We ran scalar-relativistic Hartree-Fock on an isolated pair of neutral Ar and Co atoms (lowest electronic state found, relative to the separate atoms) (remark: not checked against measurements) and found that its energy relative to the separated atoms at R = 1.1 Å is 49.61 eV, its energy relative to the separated atoms at R = 1.2 Å is 34.63 eV, its energy relative to the separated atoms at R = 1.3 Å is 24.62 eV, its energy relative to the separated atoms at R = 1.4 Å is 17.46 eV, its energy relative to the separated atoms at R = 1.5 Å is 12.41 eV and its energy relative to the separated atoms at R = 1.6 Å is 9.025 eV.
We ran HSE06-D3(BJ)//r²SCAN+rVV10 on the reaction Ru(chd)(CO)3 → Ru(chd)(CO)2* + CO (neutral ligand's displacement; chd = 1,3-cyclohexadiene) on α-cristobalite SiO2(101) with 4.9 single silanols per nm² (1.63 nm² cell) (remark: not checked against measurements) and found that its E_ads before reaction (negative = bound) is -0.71 eV, its ΔE_rxn from the separated reactants to the separated products is 0.84 eV, its reaction energy at the most stable site found, from separated reactants to separated products is 0.67 eV, its energy of the adsorbed products relative to the separated reactants, before desorption is 0.64 eV and its product desorption energy is 0.20 eV.
We ran PBE0-D3(BJ) on gaseous Mg(tBu)Cl and found that its Mg-C internuclear separation (center-ligand) is 2.111 angstrom, its Mg-Cl internuclear separation (center-ligand) is 2.196 angstrom, its IAO atomic charge at the Mg centre is 1.44 e and its q(Mg) of the central atom from Bader analysis is 1.58 e.
We ran optB88-vdW//PBE0-D3(BJ) on the gas-phase reaction BH3 → BH2 + H (remark: not checked against measurements) and found that its reaction enthalpy ΔrH at T = 298 K is 433.2 kJ/mol.
We ran HSE06 at r²SCAN's lattice on the carbon–germanium complex (C_O–Ge_In) in c-indium sesquioxide (charge +3, C1 symmetry, local vibrational mode: the 3rd highest of 4) (remark: its lab check passed, but had no case like this) and found that its harmonic frequency ω is 854 cm-1.
We ran rev-vdW-DF2 on the reaction AlH(iPr-amd)* → AlH* + iPr-amd* on Al/Ni-terminated NiAl(110) (iPr-amd: N,N'-diisopropylacetamidinate) (remark: this method puts whole depositions too far uphill) and found that its reaction energy with each species adsorbed separately is 0.90 eV.
When the Ne + Sc system (two neutral atoms in free space) (lowest electronic state found, classical scattering, repulsive part of the potential, Sc projectile on a stationary Ne target, lab-frame energy) is calculated with scalar-relativistic r²SCAN (remark: not checked against measurements), the nuclear stopping cross section at 323 eV is 356 eV Å², the nuclear stopping cross section at 968 eV is 569 eV Å², the nuclear stopping cross section at 3228 eV is 903 eV Å² and the nuclear stopping cross section at 9683 eV is 1120 eV Å².
We ran scalar-relativistic MP2 on the Ba + Os system (two neutral atoms in free space) (collision: head-on, energy: CM frame, electronic state: lowest found) (remark: not checked against measurements; less sure, as one determinant describes the pair poorly) and found that its apsis of the collision at 300 eV is 1.020 angstrom.
We ran DFT (LDA) on wurtzite GaN with Sc on 25% of the cation sites ((0001) film at -1% biaxial strain, one quasi-random Ga36Sc12N48 cell, uniform polarization reversal through the layered hexagonal structure) and found that its Ps = ΔP/2 along the c axis is 128.6 μC cm⁻².
We ran DFT-HSE06 on polar orthorhombic ZrO2 (space group Pca2_1) with 6.25% of the cations replaced by Al and 3.12% of the anions replaced by F (relaxed lattice parameters and positions (zero stress), one Zr30Al2O62F2 SQS, no configurational averaging) (remark: not checked against measurements) and found that its cell length a is 5.283 angstrom, its b-axis length is 5.037 angstrom and its c-axis lattice constant is 5.071 angstrom.
When the reaction ZrCp(NMe2)3 → ZrC11H23N3* (in which the surface's N-Si bond parts; ZrCp(NMe2)3 = (cyclopentadienyl)tris(dimethylamido)zirconium) on amorphous Si3N4 with 4.3 NH2 and 4.3 NH per nm² (1.16 nm² cell, gas at 10 Pa) is calculated with transition-state theory on HSE06-D3(BJ)//r²SCAN+rVV10 (remark: r2SCAN+rVV10 missed its lab check on sticking probabilities; its edge-sharing tetrahedra may be unusually reactive; one patch of a glass that a learned potential made; other bonds change too; the slab has a lower form; with estimated vibrations), the log10 of the net rate per site in s⁻¹ at 150 °C, for this reaction in the absence of competing ones is -10.1, the log10 of the net rate per site in s⁻¹ at 250 °C, for this reaction in the absence of competing ones is -9.0, the log10 of the net rate per site in s⁻¹ at 350 °C, for this reaction in the absence of competing ones is -8.2 and the log10 of the net rate per site in s⁻¹ at 450 °C, for this reaction in the absence of competing ones is -7.7.
When an inhibitor layer of hexafluoroacetylacetone (enol) (bound by Hhfac → C5HO2F6* + ½ H2) on clean W(110) (surface cell area 1.48 nm²) is calculated with RPBE//r²SCAN+rVV10 (remark: r2SCAN+rVV10 missed its lab check on layers' densities and losses), the differential reaction energy per molecule between coverages of 0 and 0.7 nm⁻² is -1.55 eV, the differential reaction energy per molecule between coverages of 0.7 and 1.3 nm⁻² is -1.60 eV, the differential reaction energy per molecule between coverages of 1.3 and 2 nm⁻² is -1.12 eV and the differential reaction energy per molecule between coverages of 2 and 2.7 nm⁻² is 1.36 eV.
We ran DFT-r2SCAN on an In atom (with a share of the trapped electrons; neighbours O at 2.07, 2.22 and 2.26 Å; nearest metal In at 2.81 Å; 4.02 Å from the defect) at an O vacancy holding one H (charge -1; as H on metal; the missing O was bonded to 2 Ga and 1 Zn; nearest metals Ga at 1.8 Å, Zn at 2.0 Å, Ga at 2.8 Å, Zn at 3.1 Å and Zn at 3.6 Å) in low-density a-InGaZnO4 (ρ = 5.24 g/cm³) (remark: such values missed their lab check, which had only other elements; a learned potential made the glass; it may ionize in a larger cell; metals trap two of the electrons, and in HSE06 such forms are almost never as stable as charge +1) and found that its ¹¹⁵In quadrupolar coupling constant C_Q is -338 MHz and its η (EFG) is 0.32.
We ran DFT-r2SCAN on cubic indium(III) phosphide [F-43m] (under [100] uniaxial compressive stress) and found that its strain perpendicular to both the compression axis and [010] at 24% axial shortening is 9.9 %, its strain perpendicular to both the compression axis and [010] at 26% axial shortening is 10.8 %, its strain perpendicular to both the compression axis and [010] at 28% axial shortening is 11.7 % and its strain perpendicular to both the compression axis and [010] at 30% axial shortening is 12.6 %.
When a single Ir adatom on the bare Ti termination of TiN(111) (unreacted with the surface) is calculated with RPBE (remark: the same calculation in r2SCAN+rVV10 missed its lab check; the slab's magnetism may be an artefact), the energy required to remove the adatom from the surface to vacuum as a free atom is 7.23 eV.
We ran ωB97X-D3(BJ) on gaseous BF2(OH) (name: difluoro(hydroxy)borane) and found that its B Hirshfeld charge is 0.39 e, its algebraically smallest Hirshfeld charge of an individual fluorine atom is -0.16 e, its highest Hirshfeld charge on any F atom is -0.15 e and its q_Hirshfeld(OH) is -0.07 e.
We ran CCSD(T)//ωB97X-D3(BJ) on gaseous Mo(allyl)(CO) (name: (allyl)(carbonyl)molybdenum) (remark: not checked against measurements; a large triples correction; a ground state's spin is unsure) and found that its IP_ad is 6.56 eV.
When an O atom (bonded to 1 In, 1 Ga and 1 Zn at 1.87 to 2.12 Å) in amorphous In-Ga-Zn oxide (In:Ga:Zn = 1:3:2) (defect-free, quenched sample 1) is calculated with DFT-r2SCAN (remark: such values missed their lab check; a learned potential made the glass), the nuclear quadrupole coupling constant C_Q of ¹⁷O is 4.33 MHz and the η (EFG) is 0.59.
When the reaction CH2CH* + O* → C2H2* + OH* on Ir(211) is calculated with harmonic transition-state theory on rev-vdW-DF2 (remark: this method missed its lab check on barriers), the lg(kf/s⁻¹) at 200 °C, site-normalised, unit coverages is -6.0, the lg(kf/s⁻¹) at 300 °C, site-normalised, unit coverages is -2.7, the lg(kf/s⁻¹) at 400 °C, site-normalised, unit coverages is -0.5 and the log10 of the reverse rate constant in s⁻¹ at 300 °C, per site at unit coverages is -3.7.
When the reaction BH3(g) → BH2* + H* (dissociative adsorption; BH2 goes to the C atom and H to the Si atom) at the two atoms of one dimer (bare Si and bare C) on clean Si(001)-2×1 (2.36 nm² cell) is calculated with r²SCAN+rVV10, the d(B-C) of the new bond, product is 1.56 angstrom and the d(H-Si) of the new bond, product is 1.51 angstrom.
We ran rev-vdW-DF2//r²SCAN+rVV10 on the etch step (*Si)2(*SiH)SiCl + H2O(g) → (*Si)2SiCl(OH) + *SiH2 (H2O breaking the Si-Si dimer bond) on hydrogen-passivated Si(100)-2×1 surface with one hydrogen atom on each dimer atom (cell area 1.18 nm²) (remark: not checked against measurements) and found that its adsorption energy E_ads before reaction (negative = exothermic) is -0.23 eV and its reaction energy ΔEr (product relative to isolated reactants) is -0.77 eV.
We ran unimolecular rate theory on r²SCAN-D4//PBE0-D3(BJ) on gaseous cyclo[C(CH(CH3)2)CH2CH2CH(CH3)CH2CH] (10 Pa in 100 Pa of N2) (remark: the same calculation in ωB97M-V missed its lab check on main-group rates; faster routes may be missing) and found that its lg(k_upper / s⁻¹) at 100 °C, one-step unimolecular decomposition, sum over channels is -18.0, its lg(k_upper / s⁻¹) at 200 °C, one-step unimolecular decomposition, sum over channels is -10.1, its lg(k_upper / s⁻¹) at 300 °C, one-step unimolecular decomposition, sum over channels is -4.9, its lg(k_upper / s⁻¹) at 400 °C, one-step unimolecular decomposition, sum over channels is -1.3 and its temperature at which the maximum estimate of the total one-step unimolecular dissociation rate reaches 0.01 s⁻¹ is 380 °C.
We ran DFT-PBEsol on silicon at an interstitial site in cubic gallium(III) arsenide (in the energetically most favorable arrangement on its migration route) (remark: the same calculation in r2SCAN missed its lab check) and found that its algebraically smallest eigenvalue of Pij, the elastic dipole tensor, in the +2 charge state with EF at the valence-band edge (positive if the crystal expands) is 7.8 eV, its intermediate principal double-force moment of the defect (elastic dipole, positive = expansive), charge +2, Fermi level at the top of the valence band is 9.0 eV and its largest elastic dipole eigenvalue at charge +2, Fermi energy at the valence-band maximum (positive if the lattice expands) is 9.0 eV.
We ran ωB97M-V//ωB97X-D3(BJ) on the gas-phase dissociative electron attachment e⁻ + Cu(NMe2)2 → Cu(NMe2) + NMe2⁻ (remark: not checked against measurements) and found that its reaction threshold energy from thermochemistry at 0 K is 1.98 eV.